{"compound": "Si0.5Ge0.5(100)-p(2×2) (clean, asymmetric-dimer model)", "system": "surface Si atom (bonded to 3 Ge, and to C of the adsorbate; 0.4 Å below the adsorbate-free surface's top heavy atom) beside reacted AlMe2(OiPr) (split into C4H10AlO (on Ge and Si) and CH3 (on Si)), θ = 0.82 nm⁻²", "method": "r²SCAN+rVV10", "remark": "one random arrangement of the alloy; other products may be lower", "shortest bond length Si-Ge [Å]": 2.39, "longest bond length Si-Ge [Å]": 2.45, "bond length Si-C (to the adsorbate) [Å]": 1.89}